formula, case, method, remark, "d(Ru_mol···N_inh), shortest [Å]", "vertical position of the precursor's Ru atom relative to the topmost non-hydrogen atom of the unperturbed layer, positive above [Å]", Bader charge of the adsorbate [e]
OH-terminated amorphous SiO₂ (4.1 OH nm⁻²), "RuO4 adsorbed on a full inhibitor layer of benzotriazole (bound by benzotriazole + OH* → C6H4N3* + H2O; 2.1 per nm²), in-plane cell area 1.45 nm²", r2SCAN+rVV10, one patch of a glass that a learned potential made; the slab has a lower form, 3.14, -1.7, -0.06